First-principles data

Compound  Space group  Theory  Maximum IR mode intensity [km/mol per formula unit]  Summed intensity of all IR-active modes per unit volume [km/mol per Å³]  Relative contribution of the strongest band to the total infrared intensity [%]  Maximum phonon frequency ω_max at the Gamma point (no NAC) [cm⁻¹]
TiMoCo2Ge2  P-4m2  r²SCAN+rVV10  2213  66.24  39  318